## a-Si₀.₉₃Sr₀.₀₇OxNy (N/(N+O) = 0.67)
r2SCAN+rVV10 results
remark: a learned potential made the glass
high-frequency dielectric constant: 3.52
relative permittivity ε_r (static): 7.81